[ωB97M-V/SMD//B3LYP-D4] first intermediate in the aqueous cleavage of the Ge-Ge bond of Ge(OGeH3)3-GeH3 (a cluster model of germanium under its native oxide) by HF2⁻, 3 further explicit waters, etchant at 1 mol/L, associative path; at this point: adduct: Wiberg bond index of the Ge–Ge bond to the leaving group = 0.90, intrinsic atomic orbital partial charge on the central germanium atom = 1.33 e, net atomic charge of the leaving Ge from IAO population analysis = 0.24 e, Wiberg bond order of the new Ge–F bond = 0.36
[LAK on r²SCAN geometries] a-Ga-Zn-O (cation ratio Ga:Zn = 1:2), O atom (bonded to 1 Ga and 3 Zn at 1.87 to 2.05 Å), defect-free, quenched sample 5 (remark: such values missed their lab check; a learned potential made the glass): ¹⁷O quadrupolar coupling constant C_Q = -2.92 MHz
[r²SCAN on r²SCAN+rVV10 geometries] vitreous GeSe, one He atom, at one cell's lowest site, centred 2.96 Å from the nearest atom of the undisturbed glass, closest contact He to Se 3.08 Å (remark: not checked against measurements; a learned potential made the glass): energy of solution from the gas phase (negative if energetically favourable) = 0.11 eV
[DD-PBE0 on HSE06 geometries] 4H-SiC [P63mc], vanadium (V, which isn't a vacancy) on Si's site, 4H polytype, charge -1, spin 1, on the quasi-cubic site of Si, about C3v symmetry, nucleus: Si with 4 C at 1.84 to 1.90 Å, 3.09 Å from the atom with the most spin, mean of 6 alike (remark: the isotropic part lacks core polarization): ²⁹Si isotropic hyperfine coupling constant = -17.2 MHz, ²⁹Si anisotropic hyperfine parameter b (with A∥ = a + 2b) = -0.94 MHz
[PBE0-D3(BJ)/SMD//B3LYP-D4] reaction Si(OH)₃-OH + H2O (Si–O cleavage, aq), 4 further explicit waters, in pure water, associative path (remark: this method missed its lab check): ΔG_RC relative to isolated reactants (T = 25 °C) = 9.7 kJ/mol, ΔG of the first intermediate (adduct) vs. separated reactants at 25 °C = 82.4 kJ/mol, relative free energy at 25 °C of the adduct formed as the second intermediate, with the sum of the isolated reactants set to zero = 59.1 kJ/mol, G_rel of the 3rd TS (Si-O bond-breaking step, T = 25 °C, zero at isolated reactants) = 66.0 kJ/mol, ΔG(separated reactants → product complex) at 25 °C = 6.8 kJ/mol
[HSE06 ΔSCF on r²SCAN+rVV10 geometries] OH-terminated m-ZrO₂(1̄11) (4.5 bridging OH nm⁻²), surface Zr atom (bonded to 6 O, and to O of the adsorbate; 1.3 Å below the adsorbate-free surface's top heavy atom) beside the adsorbed product of the step O-Hf(NEtMe)3* + H2O → O-Hf(NEtMe)2(OH)* + HNEtMe (earlier: Hf(NEtMe)4 binds at O-H and loses NEtMe as HNEtMe), coverage 0.75 per nm² (remark: its lab check passed, but had no case like this; its calibration, in a metal, may not carry over; the product may have lower forms; less sure, as electrons probably drifted into a level that the hole pulls down; less sure for a transition metal in a compound): BE(Zr 3d5/2) relative to E_vac of the surface prior to adsorption (single-line experimental calibration) = 186.47 eV
[r²SCAN+rVV10] t-ZrO₂ (101) slab in vacuum (P42/nmc, 6 cation layers), indexed on a 3.6 × 3.6 × 5.2 Å cell, 1×2 cell, bare, doped with 1 Si for Zr per 91 Å² cell, dopants in the middle layers (remark: not checked against measurements): average effective coordination number of Si = 4.0, average bond length around silicon = 1.682 angstrom, average net Bader charge per Si atom = 3.20 e, bond-vector change averaged over bonds far from the dopants = 0.06 angstrom
[HSE] diamond (C), nearest-neighbor S_C–O_C pair, charge +1, spin 1/2, about Cs symmetry, nucleus: S with 3 C at 1.68 to 1.72 Å, part of the defect, 2.71 Å from the atom with the most spin (remark: the isotropic part lacks core polarization): sulfur-33 hyperfine interaction principal value closest to zero = 23.0 MHz, ³³S principal hyperfine coupling constant of intermediate magnitude = 25.0 MHz, ³³S HFC tensor principal component (largest in magnitude) = 30.4 MHz
[r²SCAN+rVV10//rev-vdW-DF2] H* + MoF₅* → HF* + MoF₄* on Si-terminated Mo₅Si₃(110) (remark: the same calculation in rev-vdW-DF2 missed its lab check; a much lower path may exist): activation energy E_a (reference: reactants adsorbed separately) = 2.60 eV
[r²SCAN+rVV10 on rev-vdW-DF2 geometries] bare Al(111), ordered monolayer of the amine C6H7N (R-NH2 → RNH2*, R = phenyl) (remark: not checked against measurements; a thicker slab binds a little more weakly; a small difference, which magnifies errors; at one density or more, not every molecule is bonded to the surface): ΔE per added molecule (3.63 → 4.15 molecules/nm², ΔE < 0 favorable) = -1.4 eV, ΔE per added molecule (4.15 → 4.84 molecules/nm², ΔE < 0 favorable) = -0.5 eV
[optB86b-vdW on r²SCAN geometries] IrO₂ [P4₂/mnm, No. 136], vacancy-mediated germanium diffusion, on Ir's site, paired with a vacancy of Ir (remark: the same calculation in r2SCAN missed its lab check): activation energy of diffusion at a fixed vacancy concentration = 4.55 eV
[binary-encounter-Bethe (BEB) theory on G0W0 levels//ωB97X-D3(BJ)] gaseous Si(NH2)2, name: diamidosilicon (remark: not checked against measurements): total electron-impact ionization cross section Q_ion(10 eV) = 0.288 Å², total electron-impact ionization cross section Q_ion(12 eV) = 1.06 Å², total electron-impact ionization cross section Q_ion(15 eV) = 2.30 Å², total electron-impact ionization cross section Q_ion(20 eV) = 4.28 Å², total electron-impact ionization cross section Q_ion(30 eV) = 6.98 Å², total electron-impact ionization cross section Q_ion(50 eV) = 9.00 Å²
[HSE06 ΔSCF on r²SCAN geometries] zinc blende ZnS [F4̄3m, No. 216], point defect Sn_Zn, charge 0, atom: S with 3 Zn at 2.30 to 2.32 Å and 1 Sn at 2.69 Å, 2.7 Å from the defect (remark: such values missed their lab check, which had only other elements): S 2p BE shift vs. pristine crystal = -0.60 eV
[HISS] rutile SnO₂ [P4₂/mnm, No. 136], point defect Au_Sn, net spin 0 μB at charge +1 and 1 μB at charge 0 (remark: such values missed their lab check): E_rel (q = +1, from the q = 0 geometry) = 1.28 eV, Huang–Rhys factor on the q = +1 potential energy surface, starting from the q = 0 structure = 21, effective phonon energy at charge +1, +1/0 configuration coordinate = 57 meV, E_rel (q = 0, from the q = +1 geometry) = 1.32 eV, Huang–Rhys factor on the q = 0 potential energy surface, starting from the q = +1 structure = 25, effective phonon energy at charge 0, +1/0 configuration coordinate = 49 meV
[r²SCAN] Ti2AlN [P63/mmc], Au on N's site: Bader charge on Au = -1.96 e, Au site moment, m(Au) = 0 μ_B, defect relaxation volume = 26.1 Å^3, d_min(Au-Ti) = 2.28 angstrom, d_min(Au-Al) = 2.93 angstrom
[GGA-PBEsol] polar orthorhombic (Pca21) ZrO2 with Sc on 6.25% of the cation sites and W on 3.12% of the cation sites, stress-free, one quasi-random Zr29Sc2WO64 cell (remark: not checked against measurements): ⟨ε_∞⟩ = 5.57
[RPBE//rev-vdW-DF2] splitting of adsorbed SiHI into adsorbed SiI and one hydrogen adatom on the silicon-terminated (210) face of HfSi (axis lengths b < c < a): intrinsic activation energy of the surface step, from the adsorbed reactant = 0.48 eV
[PBEsol + non-self-consistent spin-orbit coupling on rescaled r²SCAN geometries] TaC [Fm3̄m, No. 225], isolated 0.67 nm thick (100) slab, 3 atomic layers, 300 K, current along [001] (remark: not checked against measurements): width-normalized ballistic conductance at ΔE_F = -0.2 eV = 6.51 G₀/nm, width-normalized ballistic conductance at ΔE_F = -0.1 eV = 7.36 G₀/nm, width-normalized ballistic conductance at ΔE_F = +0.1 eV = 7.81 G₀/nm, width-normalized ballistic conductance at ΔE_F = +0.2 eV = 7.97 G₀/nm
[RPBE//r²SCAN+rVV10] clean Si(001)-(2×1), reaction B2H6(g) → BH3* + BH3* (dissociative adsorption; the two halves go to opposite ends of two neighbouring dimers) at whichever two nearby dimer atoms give the lowest path (bare Si and bare Si), 2.36 nm² cell (remark: r2SCAN+rVV10 missed its lab check on barriers): ΔE_TS with reactants at infinite separation as reference = 0.32 eV
[r²SCAN+rVV10] clean Ge(001)-(2×1) surface, gain peak (mostly the Ge-H stretch of GeH bonded to three Ge) in the infrared difference spectrum (after less before, reacting groups only, field normal to the surface, 20 cm-1 line width) of the step GeH4(g) → GeH3* + H* (at the two atoms of one dimer (bare Ge and bare Ge)), 2.6 nm² cell (remark: the product may have lower forms): harmonic vibrational wavenumber ν̃ = 2045 1/cm
[r²SCAN+rVV10 with HSE06 band edges] ordered AlSb₀.₅As₀.₅ [P4̄m2, No. 115], point defect Re_Al, an ordered alloy (remark: spin-orbit coupling matters here, and is left out; less sure for a partly filled d or f shell): (+/0) CTL above the VBM = 0.55 eV, (+/0) CTL below the CBM = 0.79 eV
[r²SCAN+rVV10] vitreous Ga₂O₃, reaction Ga-O + HF → Ga-F + H-O of one molecule with one Ga-O bond, at one 1.9 Å bond picked as typical, with the attacked Ga bonded to 4 O, and the leaving O to 3 Ga at angles of 101° and 137° to the bond (remark: this method missed its lab check on reaction energies; a learned potential made the glass; other bonds change too; the search is unsure in glasses with a metal; the molecule falls apart with no barrier; includes a lasting rearrangement of the glass): Gibbs energy of reaction Δ_rG (25 °C, all partial pressures 1 bar) = 0.21 eV, Gibbs energy of reaction Δ_rG (400 °C, all partial pressures 1 bar) = 0.82 eV, Gibbs energy of reaction Δ_rG (900 °C, all partial pressures 1 bar) = 1.61 eV
[r²SCAN] ZrB₂ [P6/mmm, No. 191], vacancy-mediated lithium diffusion, on Zr's site, paired with a vacancy of Zr (remark: not checked against measurements; a lower, disordered structure isn't counted; activation energies built on it missed their lab check): migration energy in the (001) plane = 4.41 eV, upper bound on the migration barrier for three-dimensional diffusion = 8.09 eV, highest saddle-point energy for solute jumps, relative to the most stable solute–vacancy pair = 1.30 eV
[r²SCAN ΔSCF] a-In-Zn-O (cation ratio In:Zn = 1:1), O atom (of those within 4 Å) whose 1s level changes most at an O vacancy (charge +2) (remark: not checked against measurements; a learned potential made the glass; without the cell's charged background, about 0.2 eV higher per unit of positive charge; some sites aren't minima in HSE06; some sites include a lasting rearrangement of the glass): mean O 1s binding energy of 32 sites minus that of all O atoms in the defect-free film = 0.36 eV, lowest of 32 site-resolved oxygen 1s binding-energy shifts, with the oxygen mean in the defect-free film taken as zero = -0.66 eV, highest O 1s core-level shift among 32 sites, relative to the mean O 1s binding energy of the defect-free film = 1.23 eV, O 1s core-level shift (CLS) from the mean O 1s binding energy of the defect-free film, averaged over the 9 sites with 2 In and 2 Zn nearest neighbours = 0.31 eV, avg. ΔBE(O 1s) (4 sites bonded to 3 In, vs. mean O BE of the defect-free film) = 0.18 eV, O 1s core-level shift (CLS) from the mean O 1s binding energy of the defect-free film, averaged over the 8 sites with 3 In and 1 Zn nearest neighbours = 0.48 eV